Computed values

MS1 run on MgZrSi2O7 (C2), neutral Cu interstitial, 33-atom cell finished: total magnetization of the cell = 1 Bohr magnetons, largest local magnetic moment (spin contribution) = 0.663 Bohr magnetons
PET-OMat-S (machine-learned potential) run on ScFe4Si2 (P42/mnm, #136), (001) slab, t_film = 7.4 Å finished: surface formation energy = 2.4 J/m²
r2SCAN meta-GGA run on Sc4AsSe3 (I4/mmm), (100) surface, 5.4 Å film (remark: doubtful) finished: density of states N(E) averaged over approximately E_F ± 0.2 eV = 0.558 states/eV per atom
LAK run on Pd2SbTe3 (P-3, #147), bismuth atom occupying an antimony lattice site (Bi_Sb), site fraction 1/6 finished: density of states N(E) averaged over approximately E_F ± 0.4 eV = 0.439 states/eV per atom
r2SCAN+SOC run on Ti5TaIr2 (P-4m2, #115), neutral titanium vacancy defect (v_Ti) (site 2 of 2), 32-atom cell, chemical potentials of the pure elements (remark: doubtful: it includes the strain energy of another functional's geometry) finished: energy of formation = 2.7 eV
r2SCAN meta-GGA run on scheelite-type yttrium vanadate, palladium atom occupying a vanadium lattice site (Pd_V), site fraction 1/8 finished: substitution energy = 10.8 eV
r2SCAN meta-GGA run on Si4C3Ge (Pmc21, #26), (110) slab, t_film = 8.6 Å finished: ionisation energy = 5.4 eV
r2SCAN meta-GGA run on Sc6Sn2N (Fm-3m), neutral Sc interstitial, 36-atom cell finished: density of states N(E) averaged over approximately E_F ± 0.4 eV = 0.961 states/eV per atom
DFT-LDA run on Pb2CdS2Se (I4/mmm, #139) finished: Hill-averaged shear modulus G_H = 30.11 GPa, isotropic Young's modulus in the Voigt–Reuss–Hill (VRH) scheme = 78.38 GPa, second-order elastic constant C11 = 105.8 GPa, second-order elastic constant C12 = 60.73 GPa, second-order elastic constant C13 = 27.80 GPa
HSE06 hybrid DFT run on Fr4NaAg3S4 (C2/m, #12) (remark: doubtful: it includes the strain energy of another functional's geometry) finished: formation energy referenced to the Cmcm phases of FrAgS and FrNaS = -0.907 meV atom⁻¹
GAM run on half-Heusler HfRhAs finished: lowest ω_opt(Γ) (< 0 if imaginary) = 162.0 cm-1
r2SCAN meta-GGA run on CeLuGa2O6 (R32) finished: largest local magnetic moment (spin contribution) = 0.969 Bohr magnetons, median energy of optical transitions = 9.325 eV
r2SCAN+SOC run on CaHSBr (P63mc), (11-20) surface, 10.8 Å film finished: conduction band minimum below the vacuum level = 1.8 eV
MACE-MPA-0+D3(BJ) (machine-learned potential) run on Hg2SnSiAs4 (I-4, #82), (100) slab, t_film = 6.0 Å finished: surface formation energy = 0.5 J/m²
r2SCAN meta-GGA run on ordered YAs0.2Sb0.8 (I4/mmm, #139), (100) slab, t_film = 4.3 Å finished: mean nearest-neighbour distance = 2.917 Å, extent of the slab's atomic coordinates along the surface normal = 2.958 Å, shortest interatomic distance = 2.754 Å
PBEsol+D3(BJ) run on NaPSe3 (C2/m, #12), (110) slab, t_film = 12.0 Å finished: conduction band minimum below the vacuum level = 4.2 eV
HSE06 hybrid DFT run on SrBiO2Br (P21/m, #11), (010) slab, t_film = 8.5 Å finished: conduction band minimum below the vacuum level = 2.1 eV
WC run on LiAg3Cl4 (I-42m, #121), (100) slab, t_film = 8.7 Å (remark: doubtful: it includes the strain energy of another functional's geometry) finished: surface formation energy = 0.3 J/m²
r2SCAN+D3(BJ) run on Ti8AlC4 (C2/m, #12), neutral hydrogen interstitial (H_i), 26-atom supercell finished: density of states N(E) averaged over approximately E_F ± 0.4 eV = 0.521 states/eV per atom
mBEEF run on Bi3SbSe3Te3 (Cm, #8), neutral antimony-on-bismuth antisite defect (Sb_Bi) (site 1 of 3), 30-atom cell, chemical potentials of the pure elements (remark: doubtful: it includes the strain energy of another functional's geometry) finished: energy of formation = 0.2 eV
SCAN+rVV10 run on W2MoSiC4 (P3m1, #156) finished: density of states N(E) averaged over approximately E_F ± 0.4 eV = 0.475 states/eV per atom
r2SCAN+D3(BJ)-ATM run on WMoS3Se (Imm2, #44), neutral molybdenum vacancy defect (v_Mo) (site 2 of 2), 24-atom cell, chemical potentials of the pure elements finished: energy of formation = 7.1 eV
DFT (PBEsol) run on Ge6SSe2Te3 (P1, #1), neutral tellurium vacancy defect (v_Te) (site 1 of 3), 24-atom supercell finished: avg. 1NN radial relaxation around the defect (+ outward, − inward) = -0.220 Å, displacement d_max of the most displaced host atom = 0.811 Å
PET-OMat-S (machine-learned potential) run on Ca5Zn4Ge (P4/mmm, #123) finished: Hill-averaged shear modulus G_H = 19.85 GPa, isotropic Young's modulus in the Voigt–Reuss–Hill (VRH) scheme = 49.58 GPa, second-order elastic constant C11 = 49.08 GPa, second-order elastic constant C12 = 28.12 GPa, second-order elastic constant C13 = 22.59 GPa, second-order elastic constant C33 = 51.39 GPa
HSE06 hybrid DFT run on CdSnAt4 (P21/m) finished: theoretical band gap = 1.6 eV
DFT-LDA run on In4BSb5 (Cm, #8), neutral antimony vacancy defect (v_Sb) (next to 1 B), 30-atom cell, chemical potentials of the pure elements (remark: doubtful: it includes the strain energy of another functional's geometry) finished: energy of formation = 2.3 eV
DFT-LDA run on Au2Sn (I4/mmm) (remark: doubtful: it includes the strain energy of another functional's geometry) finished: formation energy per atom = -0.1 eV/atom
r2SCAN meta-GGA run on La3RhAg2In3 (P31m), neutral Ag vacancy, 27-atom cell finished: density of states N(E) averaged over approximately E_F ± 0.4 eV = 0.849 states/eV per atom
optB88-vdW run on Ti2Cd (C2/m, #12) finished: density of states N(E) averaged over approximately E_F ± 0.4 eV = 0.790 states/eV per atom
DFT (PBEsol) run on SrPb4S5 (Immm, #71) finished: formation energy per atom = -0.9 eV/atom
r2SCAN meta-GGA run on Sr2CuZn7 (C222, #21), nickel atom occupying a zinc lattice site (Ni_Zn) (site 4 of 5), site fraction 1/21 finished: substitution energy = 0.3 eV
rVV10 run on Y2CBr2 (R-3m, #166), arsenic atom occupying a carbon lattice site (As_C), site fraction 1/7 (remark: doubtful) finished: total magnetization of the cell = 0.280 Bohr magnetons, largest local magnetic moment (spin contribution) = 0.009 Bohr magnetons